According to harmonic transition-state theory on r2SCAN+rVV10//rev-vdW-DF2, the reaction Al(Me-amd)(C2H5)* → Al(Me-amd)* + C2H5* on Al/Cu-terminated θ-CuAl2(101) (Me-amd: N,N'-dimethylacetamidinate) (remark: the same calculation in rev-vdW-DF2 missed its lab check on barriers) has a log10 of the rate constant of the forward reaction in s⁻¹ at 200 °C of 6.6, a log10 of the rate constant of the forward reaction in s⁻¹ at 300 °C of 7.8, a log10 of the rate constant of the forward reaction in s⁻¹ at 400 °C of 8.6 and a log₁₀(k_−1/s⁻¹), reverse step, per site with θ = 1 for each reacting adsorbate, T = 300 °C of 8.3.
According to harmonic transition-state theory on rev-vdW-DF2, the reaction MoO2Br2* → MoOBr2* + O* on Si-terminated tetragonal MoSi2(112) precovered with 6.5 CH3 per nm² (1.24 nm² cell) (remark: this method missed its lab check on clean surfaces' barriers; the surface itself rearranges; the layer rearranges into a higher form than its reference, and a lower one may exist; it may split as it lands; the layer has a lower arrangement that the search missed; the saddle has no imaginary mode on a rigid slab; may include a further rebuilding of the surface; may be too fast, as any rise to the separated fragments isn't counted) has a log10 of the rate constant of the forward reaction in s⁻¹ at 200 °C of 8.9, a log10 of the rate constant of the forward reaction in s⁻¹ at 300 °C of 9.5 and a log10 of the rate constant of the forward reaction in s⁻¹ at 400 °C of 10.0.
At the harmonic transition-state theory on RPBE//rev-vdW-DF2 level, the elementary step NH₃* → NH₂* + H* on EtCp-covered Ir(211) (1.6 EtCp nm⁻²) (1.82 nm² cell) shows a log10 of the rate constant of the forward reaction in s⁻¹ at 200 °C of 5.3, a log10 of the rate constant of the forward reaction in s⁻¹ at 300 °C of 6.6, a log10 of the rate constant of the forward reaction in s⁻¹ at 400 °C of 7.6 and a log₁₀(k_−1/s⁻¹), reverse step, per site with θ = 1 for each reacting adsorbate, T = 300 °C of 0.3.
According to harmonic transition-state theory on RPBE//rev-vdW-DF2, the reaction Ni(dmap)2* → Ni(CH3N(CH3)CH2C(CH3)O)(dmap)* + H* on Al/Ni-terminated NiAl(110) precovered with 7.3 CH3 per nm² (1.64 nm² cell, dmap: 1-dimethylamino-2-propoxide) (remark: may be too fast, as any rise to the separated fragments isn't counted; the reactant is unbound in this method, so this means little) has a log10 of the rate constant of the forward reaction in s⁻¹ at 200 °C of -7.4, a log10 of the rate constant of the forward reaction in s⁻¹ at 300 °C of -3.8 and a log10 of the rate constant of the forward reaction in s⁻¹ at 400 °C of -1.3.
According to harmonic transition-state theory on r2SCAN+rVV10//rev-vdW-DF2, the reaction Rh(acac)(cod)* → Rh(acac)* + cod* on Rh(111) precovered with 11.4 Al per nm² (1.57 nm² cell, acac: acetylacetonate, cod: 1,5-cyclooctadiene) (remark: the same calculation in rev-vdW-DF2 missed its lab check on clean surfaces' barriers; a bond is so stretched that an adsorbate may be little more than its pieces; the layer has a lower arrangement that the search missed; the barrier may be far too high, as the path may not begin at the reactant's lowest pose; the saddle has no imaginary mode on a rigid slab; the surface itself rearranges; the search may have missed a lower arrangement of the layer; the slab's lower magnetic state isn't used; may be too fast, as any rise to the separated fragments isn't counted) has a log10 of the rate constant of the forward reaction in s⁻¹ at 200 °C of 0.7, a log10 of the rate constant of the forward reaction in s⁻¹ at 300 °C of 3.0 and a log10 of the rate constant of the forward reaction in s⁻¹ at 400 °C of 4.7.
At the harmonic transition-state theory on r2SCAN+rVV10//rev-vdW-DF2 level, CH₃CH(CH₃)OH* → CH₃CH(CH₃)O* + H* on Ru(0001) with 1.3 1,5-cyclooctadiene molecules per nm² preadsorbed (1.59 nm² cell, cod: 1,5-cyclooctadiene) (remark: the same calculation in rev-vdW-DF2 missed its lab check on clean surfaces' barriers; may be too fast, as any rise to the separated fragments isn't counted) shows a log10 of the rate constant of the forward reaction in s⁻¹ at 200 °C of 8.8, a log10 of the rate constant of the forward reaction in s⁻¹ at 300 °C of 9.5 and a log10 of the rate constant of the forward reaction in s⁻¹ at 400 °C of 10.1.
According to harmonic transition-state theory on rev-vdW-DF2, (CH₃)₃CNH₂* + O* → (CH₃)₃CNH* + OH* over Mo(110) at an O precoverage of 10.7 per nm² (1.12 nm² cell) (remark: this method missed its lab check on clean surfaces' barriers; the layer has a lower arrangement that the search missed; the layer rearranges into a higher form than its reference, and a lower one may exist; may be too fast, as any rise to the separated fragments isn't counted) has a log10 k_fwd (s⁻¹ per site, unit coverages) at 200 °C of 1.4, a log10 k_fwd (s⁻¹ per site, unit coverages) at 300 °C of 3.3 and a log10 k_fwd (s⁻¹ per site, unit coverages) at 400 °C of 4.7.
According to harmonic transition-state theory on optB88-vdW//rev-vdW-DF2, the reaction iPr-amd* → CH3CH(CH3)NCCH3* + CH3CH(CH3)N* on Ni/Si-terminated NiSi(010) (axes b < a < c) (iPr-amd: N,N'-diisopropylacetamidinate) (remark: the same calculation in rev-vdW-DF2 missed its lab check on barriers) has a log10 of the rate constant of the forward reaction in s⁻¹ at 200 °C of 5.2, a log10 of the rate constant of the forward reaction in s⁻¹ at 300 °C of 6.5, a log10 of the rate constant of the forward reaction in s⁻¹ at 400 °C of 7.4 and a log₁₀(k_−1/s⁻¹), reverse step, per site with θ = 1 for each reacting adsorbate, T = 300 °C of -1.9.
At the harmonic transition-state theory on rev-vdW-DF2 level, CN* dissociation to C* and N* on the Co/Si termination of CoSi₂(110) (remark: this method missed its lab check on barriers) shows a log10 of the rate constant of the forward reaction in s⁻¹ at 200 °C of -1.3, a log10 of the rate constant of the forward reaction in s⁻¹ at 300 °C of 1.1, a log10 of the rate constant of the forward reaction in s⁻¹ at 400 °C of 2.8 and a log₁₀(k_−1/s⁻¹), reverse step, per site with θ = 1 for each reacting adsorbate, T = 300 °C of 4.2.
At the harmonic transition-state theory on r2SCAN+rVV10//rev-vdW-DF2 level, the reaction Cu(Cp)* → Cu(cyclo[CCHCHCHCH])* + H* on Al/Cu-terminated η2-CuAl(001) (axes b < c < a) (remark: the same calculation in rev-vdW-DF2 missed its lab check on barriers) shows a log10 of the rate constant of the forward reaction in s⁻¹ at 200 °C of -1.9, a log10 of the rate constant of the forward reaction in s⁻¹ at 300 °C of 0.5, a log10 of the rate constant of the forward reaction in s⁻¹ at 400 °C of 2.2 and a log₁₀(k_−1/s⁻¹), reverse step, per site with θ = 1 for each reacting adsorbate, T = 300 °C of 2.3.
According to harmonic transition-state theory on RPBE//rev-vdW-DF2, the reaction Co(CO)₃(NO)* → Co(CO)₃* + NO* on Al/Co-terminated CoAl(110) precovered with 4.4 H per nm² (0.91 nm² cell) (remark: the program warned about an electronic state; may be too fast, as any rise to the separated fragments isn't counted) has a log10 of the rate constant of the forward reaction in s⁻¹ at 200 °C of 6.6, a log10 of the rate constant of the forward reaction in s⁻¹ at 300 °C of 7.8, a log10 of the rate constant of the forward reaction in s⁻¹ at 400 °C of 8.7 and a log10(reaction probability per collision from the gas) at 300 °C, site blocking by the layer ignored of -1.6.
According to harmonic transition-state theory on optB88-vdW//rev-vdW-DF2, the reaction SiCl2F* → SiCl2* + F* on Si/Ti-terminated C54-TiSi2(131) (axes a < b < c) (remark: the same calculation in rev-vdW-DF2 missed its lab check on barriers; no saddle, as the path falls straight to the products; further bonds break past the saddle) has a log10 of the rate constant of the forward reaction in s⁻¹ at 200 °C of 10.7, a log10 of the rate constant of the forward reaction in s⁻¹ at 300 °C of 11.0, a log10 of the rate constant of the forward reaction in s⁻¹ at 400 °C of 11.3 and a log₁₀(k_−1/s⁻¹), reverse step, per site with θ = 1 for each reacting adsorbate, T = 300 °C of 4.0.